DFT results

PET-MAD-S 1.6 (machine-learned potential) predicts that Mg4SnSSe4 [R3m] has a wavenumber of the lowest-lying optical phonon at the Brillouin zone centre (negative if imaginary) of 48.04 cm^-1. MACE-MPA-0 (machine-learned potential) gives GaPOS3 [P1] an incompressibility of 20 GPa. PET-OMAD-S+D3(BJ) (machine-learned potential) predicts that HgHBr [P1] has a volume of 22.9 Å3/atom. QSGW gives CaTe [P63/mmc] (at 1.5 GPa, started as NiAs type) a calculated smallest direct gap of 3.876 eV. MEAM (force field) predicts that face-centered cubic Pt ((111) in-plane biaxial strain of +1.5%) has a strain energy of 6.722 meV per atom and an average in-plane normal stress (+ tensile, − compressive) of 4.615 GPa. PET-OMat-S (machine-learned potential) predicts that CaCd3ZnTe5 [R3m] has a wavenumber of the lowest-lying optical phonon at the Brillouin zone centre (negative if imaginary) of 10.96 cm^-1. MACE-MPA-0 (machine-learned potential) predicts that Cs2RuZnC6N6 [Fm-3m] has a wavenumber of the lowest-lying optical phonon at the Brillouin zone centre (negative if imaginary) of 11.36 cm^-1. optB88-vdW gives Hf3SSe5 [R3] (remark: doubtful: it includes the strain energy of another functional's geometry) a ΔHf of -1.45 eV/atom. SevenNet-l3i5 (machine-learned potential) gives MnFe7 [Fm-3m] (remark: without LO-TO splitting) a highest Γ-point phonon frequency of 170 cm^-1. DFT-LDA gives In4Bi3Sb [P-43m] a volume of 36.1 Å3/atom. optPBE-vdW predicts that MgScRh [I4mm] has a shear modulus (VRH average) of 35.26 GPa, an E_VRH of 91.03 GPa, an elastic stiffness constant C11 of 131.4 GPa, an elastic stiffness constant C12 of 61.27 GPa, an elastic stiffness constant C13 of 59.91 GPa and an elastic stiffness constant C33 of 70.16 GPa. PBEsol+D3(BJ) gives Cs2CaCl4 [I4/mmm] a ΔHf of -2.39 eV/atom.